We ran optB88-vdW//r2SCAN+rVV10 on the reaction HfCp(NMe2)3 → C11H22HfN3* + H* (by C-H scission; HfCp(NMe2)3 = (cyclopentadienyl)tris(dimethylamido)hafnium) at a full inhibitor layer of ethanethiol (bound by EtSH → C2H5S* + ½ H2; 6.1 per nm²), less one molecule per cell, on bare W(110) (1.48 nm² cell) (remark: not checked against measurements) and found that its transition-state energy (relative to the separated reactants) is 0.25 eV, its activation barrier (from the adsorbed state) is 0.83 eV and its shift of the transition-state energy by the inhibitor (inhibited less uninhibited surface, each at its best site) is 2.77 eV. When fcc Cu Σ9 (114)[1-10] symmetrical tilt grain boundary with Al impurity (substituting for Cu on the boundary plane, one solute atom per 1.08 nm²) is calculated with r²SCAN (remark: this method missed its lab check), the segregation energy from a substitutional site in bulk Cu (negative if bound) is -0.02 eV. We ran r2SCAN-D4//ωB97X-D3(BJ) on gaseous [AlBr3]2 (name: aluminium tribromide dimer) and found that its adiabatic ionization energy is 9.42 eV. We ran r2SCAN+rVV10//rev-vdW-DF2 on SiCl4 on a C54 TiSi2(131) surface terminated by both Si and Ti atoms (indexed with a < b < c) (remark: the same calculation in rev-vdW-DF2 missed its lab check) and found that its adsorption energy (negative if bound) is -0.83 eV and its formation energy (against HCl(g), SiH4(g) and H2(g)) is -4.15 eV. When one Ne atom on free-standing graphene with a 21.8° tilt boundary of pentagons and heptagons is calculated with transition-state theory on r2SCAN+rVV10 (remark: not checked against measurements; rough, by a factor of ten or more; no tunnelling), the log10 of the rate of crossing the barrier through the sheet in s⁻¹ (per opening, from the gas at 1 bar, 25 °C) is -213.1, the log10 of the prefactor for crossing the barrier through the sheet in s⁻¹ (per opening, from the gas at 1 bar, 25 °C) is 4.4, the log10 of the rate of crossing the barrier through the sheet in s⁻¹ (per opening, from the gas at 1 bar, 400 °C) is -91.3 and the log10 of the prefactor for crossing the barrier through the sheet in s⁻¹ (per opening, from the gas at 1 bar, 400 °C) is 5.0. We ran HSE06 on H on O's site in Cu2O (Pn-3m) (remark: this method missed its lab check) and found that its highest stable charge is 1 e and its lowest stable charge is -1 e. We ran HSE06 on near-interface C_Si in SiO2/4H-SiC (polar faces) (0.8 Å into the 4H-SiC from interface 1, the Si face, (0001), of 4H-SiC against SiO2, at a site bonded to 3 C + 1 O) (remark: one site in one model; a metastable level; not converged with the cell's size; this method missed its lab check; includes rebonding) and found that its vertical level above valence band of 4H-SiC (charge -1 to -2) is 3.49 eV, its relaxation energy after the vertical transition (charge -1 to -2) is 0.52 eV, its vertical level above valence band of 4H-SiC (charge -2 to -1) is 2.19 eV, its relaxation energy after the vertical transition (charge -2 to -1) is 0.78 eV and its mass-weighted displacement ΔQ between the charge states (-1/-2) is 1.3 amu^½ Å. We ran LAK on r2SCAN geometries on an In atom (bonded to 6 O; 3.01 Å from the defect) at an O vacancy holding two H (charge +2; as one H on metal and a hydroxyl; the missing O was bonded to 4 In and 1 Zn; nearest metals Zn at 2.0 Å, In at 2.3 Å, In at 2.6 Å, In at 2.7 Å and In at 2.8 Å) in a-InZnO (In:Zn = 5:1) (remark: such values missed their lab check, which had only other elements; a learned potential made the glass) and found that its quadrupole coupling C_Q of ¹¹⁵In is 186 MHz. We ran r2SCAN ΔSCF on r2SCAN+rVV10 geometries on a Si atom (in C3H8ClOSi; bonded to O, C and Cl, and to O of the surface) of the adsorbed product of the step O-Si(nPr)Cl2* + H2O → O-Si(nPr)Cl(OH)* + HCl (earlier: Si(nPr)Cl3 binds at O-H and loses Cl as HCl) on amorphous SiO2 with 4.1 OH per nm² (coverage 0.69 per nm²) (remark: its lab check passed, but had no case like this; one small patch, and a learned potential made the glass; the surface is metastable, as it has a lower form; the product may have lower forms) and found that its core-level Si 2p3/2 binding energy (from the vacuum level of the adsorbate-free surface, calibrated to one measured line) is 108.08 eV, its core-level Si 2p3/2 binding-energy shift (relative to the substrate's own line) is -0.78 eV, its initial-state part of the Si 2p3/2 shift (relative to the substrate's own line) is -0.70 eV and its final-state (screening) part of the Si 2p3/2 shift (relative to the substrate's own line) is -0.08 eV. We ran HSE06 on Zn on Si's site next to interstitial O in diamond cubic Si (Fd-3m) (charge -1, spin 1/2, about Cs symmetry, nucleus: Si with 4 Si at 2.35 to 2.36 Å, 7.27 Å from the atom with the most spin) (remark: the isotropic part lacks core polarization) and found that its principal ²⁹Si hyperfine value (smallest in size) is -30.0 MHz, its principal ²⁹Si hyperfine value (middle in size) is -31.4 MHz and its principal ²⁹Si hyperfine value (largest in size) is -41.7 MHz. We ran LC-ωPBE-D3(BJ)/SMD//B3LYP-D4 on the aqueous cleavage of the Si-Cl bond of SiCl(OH)2-Cl by HF (3 further explicit waters, etchant at 1 mol/L, associative path) (remark: this method missed its lab check) and found that its Gibbs energy of the reactant complex relative to the separated reactants (25 °C) is 15.4 kJ/mol, its Gibbs energy of the first transition state relative to the separated reactants (Si-F forms and 2 H transfers, 25 °C) is 46.9 kJ/mol, its Gibbs energy of the intermediate relative to the separated reactants (adduct, 25 °C) is 3.9 kJ/mol, its Gibbs energy of the second transition state relative to the separated reactants (Si-Cl breaks, 25 °C) is 6.3 kJ/mol and its Gibbs energy of the product complex relative to the separated reactants (25 °C) is -27.7 kJ/mol. When a La dopant on a Si site in 4H-SiC (P63mc) (polytype 4H, cubic (k) Si site, charge state -1, direction-averaged, carrier scattering of phonons omitted) is calculated with HSE06 (partly with r2SCAN force constants) + T-matrix and Boltzmann transport (remark: the same calculation in r2SCAN missed its lab check on dopants that give free carriers; the defect's scattering is probably a little low; from a small supercell, whose images affect the defect strongly), the threshold defect concentration (lowering the lattice thermal conductivity at 300 K by 10%) is 1.4e+18 cm⁻³ and the threshold defect concentration (lowering the lattice thermal conductivity at 300 K by 50%) is 2.7e+19 cm⁻³. We ran PBEsol on orthorhombic (oIII, Pca2_1) HfO2 with 1.56% of its oxygen sites left vacant without charge compensation ((111) film at +2% biaxial strain, Hf32O63 cell, uniform polarization reversal with the polar and spacer layers swapping roles) (remark: the same calculation in r2SCAN+rVV10 missed its lab check; another path to the same state is lower; real films switch at far lower fields) and found that its intrinsic coercive field from the path's steepest slope (forward) is 15.4 MV/cm and its intrinsic coercive field from the path's steepest slope (backward) is 13.8 MV/cm. When the gas-phase dissociative ionization e⁻ + pyrrolidine → NC4H8 + H⁺ + 2 e⁻ is calculated with PBE0-D3(BJ)//ωB97X-D3(BJ), the thermochemical threshold energy at 0 K is 17.30 eV. We ran LAK ΔSCF on r2SCAN geometries on a Zn atom (with a share of the trapped electrons; neighbours O at 1.92 and 1.97 Å; nearest metal Zn at 2.39 Å; 1.49 Å from the defect) at an O vacancy (charge 0; the missing O was bonded to 4 Zn; nearest metals Zn at 1.5 Å, Zn at 1.8 Å, Zn at 1.9 Å, Zn at 2.8 Å and Zn at 3.3 Å) in amorphous InGaZnO_x (In/Ga/Zn molar ratio 1/1/4) (remark: not checked against measurements; a learned potential made the glass) and found that its core-level Zn 2p binding-energy shift (relative to its element's mean in the defect-free film) is 0.62 eV. We ran r2SCAN+rVV10 on P21/c monoclinic HfO2 with 6.25% Gd and 3.12% Ti cation-site substitution and 1.56% compensating O-site vacancies (fully relaxed, single Hf29Gd2TiO63 SQS) (remark: not checked against measurements) and found that its energy relative to the polar Pca21 phase is -37.6 meV per formula unit.